DFT results

Within DFT (r2SCAN), Cu$_{4}$La$_{3}$As$_{4}$O$_{2}$ (I4/mmm) is found to have a bulk modulus of 88 GPa.
Within DFT (r2SCAN), CoMn$_{3}$Nb$_{2}$ (P6$_{3}$/mmc) is found to have a bulk modulus of 147 GPa.